DFT results

With r2SCAN, we obtain for a Nd₃IrSi₂(201) slab [Pnma] an E_vac − EF of 3.2 eV.
Calculations on BiCd₂AlO₆ [P2₁/c] with r2SCAN yield a net magnetic moment μ of 0.0 μB/atom.
Calculations on the (116) surface of Ca2ScPt7As3 [I-4m2] with r2SCAN yield a surface energy of 1.1 J/m^2.
Calculations on Ba₂CdTe₃ [Pnma] with r²SCAN+rVV10 yield an enthalpy of formation of -1.6 eV atom⁻¹.
Calculations on PrHfSbO6 [P312] with HSE06 with spin-orbit coupling where it matters, over all directions (remark: without spin-orbit coupling) yield an electron effective mass m* of 0.49 m_0.
Calculations on Cu₄CdGe₂S₇ [Cc] with r2SCAN yield an enthalpy of formation of -0.5 eV atom⁻¹.
With HSE06, we obtain for Nd3SbO7 [Cmcm] (remark: 4f levels left out) a computed band gap of 4.6 eV.
With r2SCAN, we obtain for HfCoAs [P4/nmm] a volume of 15 Å³/atom.
Calculations on Ca₃Au₃In [Pnma] with r²SCAN+rVV10 yield an enthalpy of formation of -0.8 eV atom⁻¹.
With r2SCAN, we obtain for a Th2S3-type Ti₂O₃(013) slab an E_vac − EF of 3.2 eV. As measured, Ti2O3 (R-3c) has a work function of 3.9 eV (single crystal, (10-12) face, UHV cleaved).
With HSE06, we obtain for delafossite PrCuO₂ (remark: 4f levels left out) a computed band gap of 3.8 eV.
With rev-vdW-DF2, we obtain for rhombohedral Bi2Te3 [R-3m] a computed smallest direct gap of 0.28 eV. Experimentally, it has a smallest direct gap of 0.18 eV.